AsGaO3 [P4mm]
functional: r²SCAN+D3(BJ)
mh* (harmonic average over directions): 1.000 m0

SnMg2Rb4Si [No. 38]
functional: DFT-HSE06
E_f: -0.04 eV per atom

ZrS2 [No. 186]
functional: HSE06+D3
calculated smallest valence-to-conduction band gap at the same k-point: 2.572 eV
mh* (harmonic average over directions): 0.834 m0

Ga4As3Bi [No. 215]
functional: DFT-r2SCAN
atomic volume: 24.9 Å³/atom